First-principles data

SrP (space group P-6m2) by PET-OMat-S (machine-learned potential) => lattice thermal conductivity (κ_xx + κ_yy + κ_zz)/3 at 300 K 3.289 W m-1 K-1, κ_lat ⊥ c at 300 K 3.424 W m-1 K-1, c-axis κ_lat at 300 K 3.020 W m-1 K-1, direction-averaged lattice contribution to the thermal conductivity at 300 K with every element isotopically pure 3.300 W m-1 K-1